First-principles data

r²SCAN+rVV10 predicts that K2MgZnP2 (Ibam) has a volume of 23.2 Å³ per atom. r²SCAN+U gives orthorhombic Li2CoO3 (#70) a density of 4.22 g/cm³ and an energy above competing phases of -9 meV/atom. r²SCAN+rVV10 gives orthorhombic Na2MgCdP2 (#72) a formation energy of -0.59 eV per atom. r2SCAN predicts that triclinic GeF3 (#2) has a volume of 13.4 Å³ per atom.